Relaxed structures from a DFT study of the reaction H2S(g) → SH* + H* (dissociative adsorption; SH goes to the Si adatom and H to the Si rest atom) at an adatom and the nearest rest atom (bare Si and bare Si) on clean Si(111)-2×2 with adatoms

They can include metastable forms and reference structures, such as a clean host or a free molecule. Learned potentials proposed many of the starting structures, and made any amorphous part.

A slab (H14SSi99), relaxed in r2SCAN+rVV10 with the first 36 atoms held:
114
Lattice="13.3149 0 0 6.6575 11.5311 0 0 0 27.5" pbc="T T F"
H 0 0 6
H 6.657 0 6
H 3.329 1.922 6
H 9.986 1.922 6
H 6.658 3.844 6
H 13.315 3.844 6
H 3.329 5.766 6
H 9.986 5.766 6
H 6.657 7.687 6
H 13.315 7.687 6
H 9.986 9.609 6
H 16.644 9.609 6
Si 0 0 7.49
Si 6.657 0 7.49
Si 3.329 1.922 7.49
Si 9.986 1.922 7.49
Si 6.658 3.844 7.49
Si 13.315 3.844 7.49
Si 3.329 5.766 7.49
Si 9.986 5.766 7.49
Si 6.657 7.687 7.49
Si 13.315 7.687 7.49
Si 9.986 9.609 7.49
Si 16.644 9.609 7.49
Si 2.219 0 8.275
Si 8.877 0 8.275
Si 5.548 1.922 8.275
Si 12.205 1.922 8.275
Si 2.219 3.844 8.275
Si 8.877 3.844 8.275
Si 5.548 5.766 8.275
Si 12.205 5.766 8.275
Si 8.877 7.687 8.275
Si 15.534 7.687 8.275
Si 5.548 9.609 8.275
Si 12.205 9.609 8.275
Si 2.21 0.003 10.635
Si 5.548 1.922 10.585
Si 12.208 1.923 10.639
Si 15.527 3.839 10.637
Si 8.878 3.853 10.635
Si 5.556 5.769 10.637
Si 12.204 5.766 10.592
Si 8.874 7.685 10.639
Si 15.535 7.686 10.635
Si 5.548 9.61 10.592
Si 12.211 9.604 10.635
Si 15.535 11.523 10.635
Si 4.447 0.019 11.378
Si 7.746 1.924 11.378
Si 4.449 3.826 11.384
Si 11.109 3.866 11.405
Si 14.399 5.765 11.402
Si 4.452 7.709 11.402
Si 11.106 7.665 11.404
Si 7.741 9.609 11.405
Si 14.429 9.602 11.441
Si 17.767 11.511 11.404
Si 14.422 1.921 11.454
Si 7.769 5.767 11.455
Si 4.463 0.043 13.723
Si 7.717 1.921 13.723
Si 4.467 3.794 13.734
Si 14.404 1.918 13.83
Si 11.132 3.905 13.76
Si 7.78 5.781 13.83
Si 14.349 5.762 13.756
Si 11.13 7.622 13.759
Si 4.479 7.751 13.757
Si 7.696 9.608 13.76
Si 14.442 9.578 13.81
Si 17.792 11.468 13.759
Si 9.996 1.92 14.209
Si 16.64 5.772 14.195
Si 9.983 9.6 14.21
Si 3.318 1.918 14.596
Si 6.666 3.851 14.597
Si 13.328 11.508 14.553
Si 0.004 0.002 14.675
Si 13.318 3.836 14.669
Si 9.982 5.763 14.675
Si 6.663 7.68 14.669
Si 13.318 7.69 14.664
Si 16.64 9.608 14.664
Si 9.998 1.919 16.49
Si 16.642 5.769 16.477
Si 9.982 9.597 16.491
Si 13.35 11.469 16.929
Si 3.281 1.914 16.993
Si 6.687 3.88 16.994
Si 13.233 3.948 17.072
Si 10.127 5.777 17.078
Si 13.254 7.558 17.068
Si 6.609 7.811 17.072
Si 16.786 9.597 17.068
Si 19.893 11.414 17.078
Si 5.562 1.896 17.469
Si 8.982 0.097 17.618
Si 12.078 1.912 17.612
Si 8.99 3.738 17.63
Si 15.571 3.983 17.618
Si 5.409 5.803 17.618
Si 15.593 7.585 17.585
Si 8.949 7.794 17.614
Si 12.067 9.566 17.619
Si 8.912 11.38 17.631
Si 12.21 5.761 18.169
Si 5.55 9.602 18.169
Si 9.989 1.919 19.027
Si 16.634 5.782 18.968
Si 9.988 9.606 19.032
S 5.628 1.771 19.825
H 5.236 0.469 19.888
H 6.95 1.455 19.892

A slab (H14SSi99, net moment 2 μB), relaxed in r2SCAN+rVV10 with the first 36 atoms held:
114
Lattice="13.3149 0 0 6.6575 11.5311 0 0 0 27.5" pbc="T T F"
H 0 0 6
H 6.657 0 6
H 3.329 1.922 6
H 9.986 1.922 6
H 6.658 3.844 6
H 13.315 3.844 6
H 3.329 5.766 6
H 9.986 5.766 6
H 6.657 7.687 6
H 13.315 7.687 6
H 9.986 9.609 6
H 16.644 9.609 6
Si 0 0 7.49
Si 6.657 0 7.49
Si 3.329 1.922 7.49
Si 9.986 1.922 7.49
Si 6.658 3.844 7.49
Si 13.315 3.844 7.49
Si 3.329 5.766 7.49
Si 9.986 5.766 7.49
Si 6.657 7.687 7.49
Si 13.315 7.687 7.49
Si 9.986 9.609 7.49
Si 16.644 9.609 7.49
Si 2.219 0 8.275
Si 8.877 0 8.275
Si 5.548 1.922 8.275
Si 12.205 1.922 8.275
Si 2.219 3.844 8.275
Si 8.877 3.844 8.275
Si 5.548 5.766 8.275
Si 12.205 5.766 8.275
Si 8.877 7.687 8.275
Si 15.534 7.687 8.275
Si 5.548 9.609 8.275
Si 12.205 9.609 8.275
Si 2.21 0.003 10.636
Si 5.548 1.922 10.586
Si 12.207 1.923 10.639
Si 15.526 3.838 10.638
Si 8.879 3.853 10.636
Si 5.557 5.77 10.638
Si 12.204 5.766 10.589
Si 8.875 7.686 10.639
Si 15.534 7.687 10.636
Si 5.548 9.61 10.589
Si 12.211 9.605 10.636
Si 15.535 11.524 10.636
Si 4.447 0.021 11.381
Si 7.745 1.925 11.381
Si 4.449 3.826 11.385
Si 11.111 3.869 11.405
Si 14.398 5.765 11.401
Si 4.452 7.709 11.401
Si 11.109 7.663 11.403
Si 7.738 9.608 11.406
Si 14.428 9.604 11.443
Si 17.768 11.508 11.403
Si 14.421 1.921 11.455
Si 7.77 5.768 11.455
Si 4.463 0.042 13.726
Si 7.718 1.922 13.726
Si 4.468 3.792 13.739
Si 14.399 1.921 13.832
Si 11.127 3.91 13.758
Si 7.781 5.787 13.832
Si 14.341 5.764 13.759
Si 11.126 7.626 13.753
Si 4.481 7.759 13.76
Si 7.694 9.615 13.758
Si 14.441 9.581 13.812
Si 17.791 11.474 13.754
Si 9.995 1.924 14.216
Si 16.638 5.776 14.182
Si 9.98 9.603 14.215
Si 3.313 1.918 14.599
Si 6.669 3.855 14.599
Si 13.328 11.509 14.563
Si 13.314 0.005 14.68
Si 13.313 3.838 14.675
Si 9.982 5.769 14.68
Si 6.663 7.686 14.675
Si 13.312 7.694 14.665
Si 16.64 9.615 14.665
Si 9.993 1.934 16.488
Si 16.631 5.789 16.463
Si 9.972 9.609 16.487
Si 13.348 11.475 16.941
Si 3.276 1.909 17
Si 6.696 3.883 17
Si 13.208 3.956 17.082
Si 10.114 5.791 17.082
Si 13.233 7.573 17.07
Si 6.614 7.836 17.083
Si 16.784 9.623 17.07
Si 19.886 11.432 17.082
Si 5.558 1.904 17.477
Si 8.981 0.129 17.629
Si 12.05 1.921 17.64
Si 8.999 3.737 17.645
Si 15.556 3.985 17.602
Si 5.415 5.818 17.603
Si 15.578 7.612 17.578
Si 8.956 7.822 17.64
Si 12.042 9.583 17.628
Si 8.908 11.371 17.644
Si 12.198 5.775 18.179
Si 18.859 9.621 18.181
Si 16.629 5.79 18.893
Si 9.978 1.928 19.077
Si 9.985 9.62 19.077
S 5.632 1.771 19.825
H 5.237 0.469 19.882
H 6.956 1.456 19.884

A slab (H14SSi99), relaxed in r2SCAN+rVV10 with the first 36 atoms held:
114
Lattice="13.3149 0 0 6.6575 11.5311 0 0 0 27.5" pbc="T T F"
H 0 0 6
H 6.657 0 6
H 3.329 1.922 6
H 9.986 1.922 6
H 6.658 3.844 6
H 13.315 3.844 6
H 3.329 5.766 6
H 9.986 5.766 6
H 6.657 7.687 6
H 13.315 7.687 6
H 9.986 9.609 6
H 16.644 9.609 6
Si 0 0 7.49
Si 6.657 0 7.49
Si 3.329 1.922 7.49
Si 9.986 1.922 7.49
Si 6.658 3.844 7.49
Si 13.315 3.844 7.49
Si 3.329 5.766 7.49
Si 9.986 5.766 7.49
Si 6.657 7.687 7.49
Si 13.315 7.687 7.49
Si 9.986 9.609 7.49
Si 16.644 9.609 7.49
Si 2.219 0 8.275
Si 8.877 0 8.275
Si 5.548 1.922 8.275
Si 12.205 1.922 8.275
Si 2.219 3.844 8.275
Si 8.877 3.844 8.275
Si 5.548 5.766 8.275
Si 12.205 5.766 8.275
Si 8.877 7.687 8.275
Si 15.534 7.687 8.275
Si 5.548 9.609 8.275
Si 12.205 9.609 8.275
Si 2.212 0.005 10.635
Si 5.548 1.922 10.585
Si 12.207 1.92 10.638
Si 15.526 3.842 10.636
Si 8.877 3.851 10.635
Si 5.553 5.771 10.636
Si 12.207 5.764 10.591
Si 8.878 7.687 10.636
Si 15.532 7.689 10.639
Si 5.546 9.608 10.592
Si 12.215 9.604 10.636
Si 15.535 11.52 10.636
Si 4.45 0.017 11.381
Si 7.747 1.919 11.379
Si 4.448 3.824 11.381
Si 11.109 3.864 11.401
Si 7.77 5.771 11.443
Si 14.397 5.767 11.407
Si 11.11 7.665 11.403
Si 17.764 7.712 11.406
Si 7.742 9.61 11.399
Si 17.766 11.508 11.405
Si 14.421 1.922 11.45
Si 14.427 9.606 11.457
Si 4.468 0.048 13.73
Si 7.713 1.919 13.727
Si 4.462 3.801 13.725
Si 14.402 1.922 13.823
Si 11.138 3.904 13.756
Si 7.783 5.791 13.812
Si 14.359 5.764 13.758
Si 11.144 7.618 13.76
Si 4.47 7.743 13.757
Si 7.69 9.605 13.753
Si 14.437 9.588 13.835
Si 17.789 11.457 13.762
Si 9.997 1.917 14.195
Si 16.641 5.768 14.221
Si 9.984 9.596 14.186
Si 3.314 1.921 14.586
Si 6.67 3.863 14.565
Si 13.322 11.52 14.597
Si 0.005 0.002 14.663
Si 13.321 3.838 14.67
Si 9.983 5.761 14.659
Si 6.659 7.68 14.662
Si 13.324 7.688 14.681
Si 16.639 9.602 14.683
Si 10.006 1.901 16.478
Si 3.332 5.754 16.497
Si 9.99 9.579 16.467
Si 6.677 3.903 16.942
Si 3.273 1.933 16.977
Si 13.34 11.49 17.002
Si 13.26 3.949 17.071
Si 10.14 5.762 17.064
Si 13.289 7.538 17.088
Si 6.588 7.787 17.063
Si 16.783 9.558 17.09
Si 19.889 11.398 17.067
Si 5.549 1.941 17.477
Si 8.996 0.077 17.619
Si 12.099 1.916 17.59
Si 8.977 3.731 17.598
Si 5.392 5.79 17.643
Si 8.93 7.765 17.578
Si 12.078 9.544 17.611
Si 8.916 11.384 17.595
Si 15.588 3.993 17.654
Si 15.624 7.532 17.653
Si 12.214 5.747 18.17
Si 5.557 9.588 18.169
Si 9.976 9.584 18.921
Si 10.004 1.914 18.961
Si 3.346 5.737 19.145
S 5.458 2.136 19.822
H 4.911 3.391 19.812
H 6.72 2.602 19.991

A slab (H14SSi99), relaxed in r2SCAN+rVV10 with the first 36 atoms held:
114
Lattice="13.3149 0 0 6.6575 11.5311 0 0 0 27.5" pbc="T T F"
H 0 0 6
H 6.657 0 6
H 3.329 1.922 6
H 9.986 1.922 6
H 6.658 3.844 6
H 13.315 3.844 6
H 3.329 5.766 6
H 9.986 5.766 6
H 6.657 7.687 6
H 13.315 7.687 6
H 9.986 9.609 6
H 16.644 9.609 6
Si 0 0 7.49
Si 6.657 0 7.49
Si 3.329 1.922 7.49
Si 9.986 1.922 7.49
Si 6.658 3.844 7.49
Si 13.315 3.844 7.49
Si 3.329 5.766 7.49
Si 9.986 5.766 7.49
Si 6.657 7.687 7.49
Si 13.315 7.687 7.49
Si 9.986 9.609 7.49
Si 16.644 9.609 7.49
Si 2.219 0 8.275
Si 8.877 0 8.275
Si 5.548 1.922 8.275
Si 12.205 1.922 8.275
Si 2.219 3.844 8.275
Si 8.877 3.844 8.275
Si 5.548 5.766 8.275
Si 12.205 5.766 8.275
Si 8.877 7.687 8.275
Si 15.534 7.687 8.275
Si 5.548 9.609 8.275
Si 12.205 9.609 8.275
Si 2.211 0.006 10.637
Si 5.548 1.922 10.586
Si 12.207 1.921 10.639
Si 15.525 3.841 10.636
Si 8.878 3.85 10.636
Si 5.553 5.771 10.636
Si 12.206 5.764 10.589
Si 8.877 7.688 10.636
Si 15.532 7.689 10.639
Si 5.547 9.609 10.589
Si 12.214 9.605 10.638
Si 15.536 11.522 10.637
Si 4.449 0.018 11.385
Si 7.744 1.919 11.382
Si 4.447 3.823 11.381
Si 11.11 3.867 11.403
Si 7.77 5.771 11.443
Si 14.395 5.767 11.405
Si 4.451 7.712 11.403
Si 11.11 7.665 11.401
Si 7.741 9.61 11.401
Si 17.769 11.506 11.406
Si 14.42 1.923 11.455
Si 14.428 9.607 11.456
Si 4.469 0.053 13.739
Si 7.719 1.923 13.727
Si 4.463 3.802 13.726
Si 14.398 1.924 13.831
Si 11.134 3.901 13.754
Si 7.784 5.794 13.813
Si 14.352 5.76 13.758
Si 11.14 7.616 13.759
Si 17.784 7.75 13.754
Si 7.684 9.612 13.759
Si 14.439 9.589 13.833
Si 17.785 11.465 13.758
Si 9.996 1.92 14.216
Si 16.638 5.773 14.214
Si 9.981 9.6 14.179
Si 3.312 1.927 14.596
Si 6.671 3.866 14.566
Si 13.327 11.52 14.6
Si 13.314 0.006 14.675
Si 13.315 3.839 14.68
Si 9.982 5.761 14.665
Si 6.655 7.682 14.664
Si 13.321 7.689 14.675
Si 16.64 9.607 14.682
Si 9.993 1.913 16.489
Si 16.631 5.768 16.487
Si 9.974 9.588 16.461
Si 6.69 3.902 16.944
Si 3.277 1.939 16.995
Si 13.356 11.494 17.002
Si 13.231 3.941 17.083
Si 10.128 5.752 17.07
Si 13.272 7.538 17.083
Si 6.576 7.802 17.069
Si 16.773 9.586 17.084
Si 19.863 11.42 17.082
Si 5.558 1.94 17.477
Si 9.002 0.109 17.648
Si 12.05 1.923 17.642
Si 8.982 3.716 17.632
Si 15.568 4.005 17.645
Si 5.384 5.792 17.629
Si 15.614 7.554 17.64
Si 8.921 7.762 17.574
Si 12.074 9.557 17.599
Si 8.897 11.392 17.597
Si 12.202 5.753 18.179
Si 5.542 9.599 18.18
Si 9.973 9.586 18.887
Si 9.981 1.917 19.08
Si 3.33 5.756 19.079
S 5.605 2.083 19.825
H 6.917 2.433 19.904
H 5.175 3.375 19.87

A slab (H14SSi99), relaxed in r2SCAN+rVV10 with the first 36 atoms held:
114
Lattice="13.3149 0 0 6.6575 11.5311 0 0 0 27.5" pbc="T T F"
H 0 0 6
H 6.657 0 6
H 3.329 1.922 6
H 9.986 1.922 6
H 6.658 3.844 6
H 13.315 3.844 6
H 3.329 5.766 6
H 9.986 5.766 6
H 6.657 7.687 6
H 13.315 7.687 6
H 9.986 9.609 6
H 16.644 9.609 6
Si 0 0 7.49
Si 6.657 0 7.49
Si 3.329 1.922 7.49
Si 9.986 1.922 7.49
Si 6.658 3.844 7.49
Si 13.315 3.844 7.49
Si 3.329 5.766 7.49
Si 9.986 5.766 7.49
Si 6.657 7.687 7.49
Si 13.315 7.687 7.49
Si 9.986 9.609 7.49
Si 16.644 9.609 7.49
Si 2.219 0 8.275
Si 8.877 0 8.275
Si 5.548 1.922 8.275
Si 12.205 1.922 8.275
Si 2.219 3.844 8.275
Si 8.877 3.844 8.275
Si 5.548 5.766 8.275
Si 12.205 5.766 8.275
Si 8.877 7.687 8.275
Si 15.534 7.687 8.275
Si 5.548 9.609 8.275
Si 12.205 9.609 8.275
Si 2.213 0.007 10.638
Si 5.547 1.922 10.587
Si 12.214 1.922 10.638
Si 15.528 3.837 10.638
Si 8.875 3.851 10.636
Si 5.554 5.765 10.638
Si 12.207 5.769 10.587
Si 8.872 7.683 10.638
Si 15.53 7.693 10.638
Si 5.549 9.606 10.587
Si 12.212 9.61 10.638
Si 15.532 11.525 10.636
Si 4.447 0.022 11.393
Si 7.741 1.922 11.389
Si 4.447 3.822 11.393
Si 11.112 3.87 11.39
Si 14.4 5.764 11.399
Si 4.45 7.707 11.396
Si 11.107 7.668 11.395
Si 7.742 9.611 11.399
Si 17.77 11.505 11.389
Si 1.11 1.922 11.467
Si 7.767 5.766 11.459
Si 14.425 9.609 11.458
Si 4.473 0.069 13.746
Si 7.702 1.923 13.737
Si 4.474 3.776 13.746
Si 11.136 3.912 13.737
Si 11.132 7.62 13.749
Si 17.789 7.755 13.75
Si 17.794 11.463 13.737
Si 1.11 1.923 13.848
Si 7.767 5.769 13.834
Si 14.345 5.762 13.755
Si 7.688 9.615 13.756
Si 14.425 9.608 13.833
Si 10 1.922 14.161
Si 3.328 5.765 14.176
Si 9.986 9.61 14.176
Si 6.66 3.849 14.64
Si 13.317 11.528 14.639
Si 13.312 0.011 14.668
Si 3.326 1.923 14.669
Si 13.312 3.834 14.668
Si 9.979 5.764 14.657
Si 6.659 7.682 14.657
Si 13.317 7.694 14.656
Si 16.636 9.612 14.656
Si 9.975 1.928 16.416
Si 16.628 5.768 16.452
Si 9.97 9.616 16.452
Si 6.589 0.114 17.035
Si 6.588 3.734 17.035
Si 3.464 1.926 17.082
Si 13.227 3.962 17.077
Si 10.125 5.761 17.058
Si 13.233 7.562 17.059
Si 6.578 7.816 17.061
Si 16.782 9.62 17.057
Si 19.883 11.418 17.077
Si 8.93 0.117 17.554
Si 12.046 1.925 17.595
Si 8.929 3.733 17.561
Si 15.577 3.945 17.587
Si 5.43 5.768 17.57
Si 15.581 7.602 17.569
Si 8.925 7.779 17.571
Si 12.087 9.611 17.568
Si 8.919 11.437 17.587
Si 5.572 1.923 18.144
Si 12.196 5.77 18.179
Si 18.853 9.609 18.179
Si 9.861 1.924 18.887
Si 16.639 5.775 18.856
Si 9.982 9.604 18.856
H 7.162 1.993 20.195
S 8.217 2.004 21.094
H 8.144 0.673 21.268
